DFT results

orthorhombic SnPb2F6 (Imm2, No. 44) by r2SCAN → volume 17.4 Å³/atom
rhombohedral PbGeF6 (R-3m, No. 166) by r2SCANh → volume 12.7 Å³/atom
orthorhombic VAgNa4Cl8 (Cmmm, No. 65) by a test of r2SCAN+rVV10's magnetic order (no splitting calculated) → mean altermagnetic splitting in HSE06 0.000 eV
monoclinic GaTl3F6 (P21/c, No. 14) by HSE06 → computed band gap 4.75 eV
Ti9Os3Rh4 (Pm-3m) by r2SCAN → largest atomic moment 0.65 μB, magnetisation 0.00 T, size of the spin polarisation at Fermi level 0.0 %, lead of parallel spins over the best other order -20.1 meV per magnetic atom
BiIrSe (Pca21) by r2SCAN+rVV10 → magnetic moment 0.00 μB/atom
tetragonal CuCaO2 (P4/mmm, No. 123) by r2SCAN → density 4.84 g/cm³, energy above competing phases 7 meV/atom, cohesive energy 4.92 eV/atom
hexagonal Al3Ni2Y (P6/mmm, No. 191) by r2SCAN → density 5.07 g/cm³, energy above competing phases 25 meV/atom, cohesive energy 4.70 eV/atom, states at Fermi level 0.47 per eV per atom
BeV2O6 (I-42d) by r2SCAN → density 2.11 g/cm³, energy above competing phases 15 meV/atom, cohesive energy 5.90 eV/atom
NaPtAs (P4/nmm) by r2SCAN → formation energy -0.43 eV/atom
Li2PtF6 (P42/mnm) by HSE06 → computed least direct gap 4.83 eV
α-Zn2BaP2 by a fit to the RPA's screening (on r2SCAN's bands) → inverse range of the screening 1.27 Å⁻¹